1. gaseous iBu, name: isobutyl radical: G0W0@ωB97X-D3(BJ)//ωB97X-D3(BJ) (remark: not checked against measurements) IE of occupied level 1, numbered from the top with degenerate levels merged 8.5 eV, IE of occupied level 2, numbered from the top with degenerate levels merged 12.1 eV, IE of occupied level 3, numbered from the top with degenerate levels merged 12.3 eV, IE of occupied level 4, numbered from the top with degenerate levels merged 12.5 eV, IE of occupied level 5, numbered from the top with degenerate levels merged 13.4 eV, IE of occupied level 6, numbered from the top with degenerate levels merged 13.9 eV